Crystal & Space group & Case & Functional & Remark & Result \\
\hline
GaN (gallium nitride) & - & P-for-N substitution paired with a F-for-N substitution, charge 0, atom: F with 3 Ga at 1.91 to 2.46 Å, part of the defect & PBEsol ΔSCF on r2SCAN geometries & such values missed their lab check, which had only other elements & F 1s binding energy minus that of fluorine substituting for nitrogen in charge state +2 -1.66 eV \\
an isolated pair of neutral In and Tl atoms & - & lowest electronic state found, relative to the separate atoms & scalar-relativistic PBE0 & not checked against measurements; lacks spin-orbit coupling, which matters here & interaction energy at a separation of 2 Å 3.925 eV; interaction energy at a separation of 2.2 Å 0.924 eV; interaction energy at a separation of 2.4 Å -0.382 eV; interaction energy at a separation of 2.6 Å -0.889 eV \\
a-InGaZnO (In:Ga:Zn = 2:2:1) & - & O atom (neighbours Ga at 1.81 Å (which has 4 O), Zn at 1.91 Å (4 O), In at 2.11 Å (6 O)), defect-free, quenched sample 3, 1 eV broadening, energy scale calibrated to ZnO's measured peak & r2SCAN with a full core hole & such values missed their lab check; a learned potential made the glass & O K-edge absorption onset at a cross section of 0.25 Mb 532.18 eV; center of gravity of the O K-edge absorption from 528 to 548 eV 538.76 eV; position of the 1st of 3 absorption peaks at the O K edge 533.8 eV; energy position of oxygen K-edge XANES peak 2 of 3 538.3 eV; O K-edge XANES peak position (peak 3 of 3) 541.1 eV \\
SiO2 (amorphous, Si:OH = 6:1, model formula Si36O75H6) & - & one CO2 molecule, at one cell's bottleneck, in a ring of 10 Si and 10 O atoms, centred 2.44 Å from the nearest atom of the undisturbed glass, closest contact C to O 2.59 Å, at the transition state & r2SCAN+rVV10 & the glass is a bond-switching model & 7th highest harmonic vibrational wavenumber of the guest in the rigid glass 150 cm^-1; 8th highest harmonic vibrational wavenumber of the guest in the rigid glass 110 cm^-1 \\
C2_ad on the Al3Sc(111) facet terminated by both Al and Sc in the presence of 13.8 preadsorbed aluminum atoms per nm² & - & 1.16 nm² cell & r2SCAN+rVV10//rev-vdW-DF2 & the same calculation in rev-vdW-DF2 missed its lab check on clean surfaces; the surface itself rearranges & shift in adsorption energy vs. the clean surface (positive if weaker) 0.52 eV \\
substitutional fluorine impurity (F_O) in an amorphous oxide of In and Ga in the atomic ratio 1:5 & - & at an O site originally bonded to Ga at 1.85 Å, Ga at 1.90 Å, Ga at 1.91 Å & HSE06 (relaxed in HSE06) & a learned potential made the glass; not checked against measurements; one site in one model & (+/-) transition level below the conduction band 0.03 eV \\
free pair of neutral silver and cadmium atoms & - & lowest electronic state found, head-on collision, by centre-of-mass energy & scalar-relativistic Hartree-Fock & not checked against measurements & r_min(E = 1 eV) 2.297 angstrom; r_min(E = 3 eV) 2.061 angstrom; r_min(E = 10 eV) 1.782 angstrom; r_min(E = 30 eV) 1.522 angstrom; r_min(E = 100 eV) 1.231 angstrom; r_min(E = 300 eV) 0.964 angstrom \\
L12 ScRh3 & - & r2SCAN structure & r2SCAN with spin–orbit coupling + Boltzmann transport with a constant relaxation time & the same calculation in r2SCAN missed its lab check on Hall coefficients for a constant mean free path; the mean Hall coefficient's sign depends on the scattering that is assumed & normal Hall coefficient at 295 K (low field, negative for n-type conduction) 1.58 ×10⁻¹⁰ m³/C \\
MnP-type nickel monosilicide & - & Ir-for-Ni substitution & PBEsol & not checked against measurements & ΔE^f (hydrostatic, ΔV/V_0 = -1.5%) 108 meV; ΔE^f (hydrostatic, ΔV/V_0 = +1.5%) -100 meV; E_f(ε) − E_f(0) for biaxial strain ε = -2% in the (001) plane 89 meV; E_f(ε) − E_f(0) for biaxial strain ε = +2% in the (001) plane -76 meV; ΔE_f at -1% strain under uniaxial stress along [100] 30 meV; ΔE_f at +1% strain under uniaxial stress along [100] -26 meV \\
a-InGaZnO (In:Ga:Zn = 3:2:1) & - & Ga atom (bonded to 4 O; 2.70 Å from the defect) at interstitial H (charge +1; as a hydroxyl; nearest metals Ga at 2.4 Å, Ga at 2.7 Å, In at 2.8 Å, Ga at 3.1 Å and Ga at 3.4 Å) & r2SCAN & such values missed their lab check; a learned potential made the glass & C_Q(⁷¹Ga) -14.8 MHz; asymmetry η_Q of the quadrupole coupling tensor 0.68 \\
hydrogenated amorphous silicon carbonitride (SiCN:H) with 39% H (modelled as Si36N22C28H54) & - & reaction Si-N + HBr → Si-Br + H-N of one molecule with one Si-N bond, at one 1.76 Å bond picked for a low transition state, with the attacked Si bonded to 1 H, 1 N and 2 C, and the leaving N to 3 Si at angles of 112° and 128° to the bond, with the molecule beside it, before it reacts & r2SCAN+rVV10 & the glass is a bond-switching model; the molecule is no longer intact at the start & Si(attacked)–N(leaving) distance 1.87 angstrom; Si–Br distance (attacked atom to the molecule's Br) 3.78 angstrom; d(Br_molecule–H_transferred) 2.19 angstrom; distance d(N–H) between the leaving and transferred atoms 1.07 angstrom \\
Mo(110) with adsorbed SiHF3 & - & - & rev-vdW-DF2 & some starts fell apart, so it may be short-lived & longest F-Si bond length in the adsorbate 1.60 angstrom; Si–H bond distance in the adsorbate 1.47 angstrom \\
a-InGaZnO4 & - & O atom (neighbours Ga at 1.87 Å (which has 4 O), Ga at 1.93 Å (5 O), In at 2.09 Å (5 O); 2.91 Å from the defect) at an O vacancy holding one H (charge +1; as H on metal; the missing O was bonded to 2 In and 1 Ga; nearest metals Ga at 1.8 Å, In at 2.2 Å, In at 3.0 Å, Ga at 3.7 Å and Ga at 3.7 Å) & r2SCAN ΔSCF & not checked against measurements; a learned potential made the glass; without the cell's charged background, about 0.2 eV higher per unit of positive charge & O 1s core-level binding energy shift relative to the O average in the defect-free film 0.14 eV \\
a-InGaZnO (In:Ga:Zn = 1:4:1) & - & Ga atom (bonded to 4 O; 3.74 Å from the defect) at interstitial H (charge -1; as a hydroxyl; nearest metals Ga at 2.6 Å, In at 2.7 Å, In at 2.8 Å, In at 2.9 Å and Zn at 2.9 Å) & r2SCAN & such values missed their lab check; a learned potential made the glass; metals trap two of the electrons, and in HSE06 such forms are almost never as stable as charge +1; includes a lasting rearrangement of the glass; the sign means little, as η is near 1 & C_Q(⁷¹Ga) -14.7 MHz; asymmetry η_Q of the quadrupole coupling tensor 0.96 \\
monoclinic ZrO2 & P21/c & Sb on Zr's site, charge +1, no free-carrier scattering, 1e20 defects/cm³ & HSE06 (partly with r2SCAN force constants) + T-matrix and Boltzmann transport & the same calculation in r2SCAN missed its lab check on dopants that give free carriers; the defect's scattering is probably a little low; the host's anharmonic force constants fit less well than usual & ⟨τ_ph-def⁻¹⟩ at 1.5 THz 7.7 ns⁻¹; ⟨τ_ph-def⁻¹⟩ at 2 THz 60 ns⁻¹; ⟨τ_ph-def⁻¹⟩ at 3 THz 57 ns⁻¹; ⟨τ_ph-def⁻¹⟩ at 4 THz 51 ns⁻¹; ⟨τ_ph-def⁻¹⟩ at 6 THz 57 ns⁻¹; ⟨τ_ph-def⁻¹⟩ at 8 THz 81 ns⁻¹ \\
bare RuAl(110) & - & P atom (bonded to 3 H, and to Ru of the surface) of intact adsorbed PH3, coverage 1.00 per nm² & RPBE ΔSCF on r2SCAN+rVV10 geometries & not checked against measurements; at best metastable, as a reacted form is lower & XPS chemical shift of P 2p3/2 vs. P bonded to 3 H in PH3(g) (adsorbate-free surface work function added) -1.88 eV \\